CaMn2O6 in C2/m
functional: hybrid DFT (HSE06)
highest Mn on-site moment magnitude within atom-centered spheres: 2.47 μ_B
highest O on-site moment magnitude within atom-centered spheres: 0.43 μ_B

Lu3Ni6Si2 in Im-3m
functional: DFT (r2SCAN)
interband contribution to ε2 at 0.5 eV: 91
interband contribution to ε2 at 0.75 eV: 64
interband contribution to ε2 at 1 eV: 31
interband contribution to ε2 at 1.25 eV: 22
interband contribution to ε2 at 1.5 eV: 34
interband contribution to ε2 at 2 eV: 28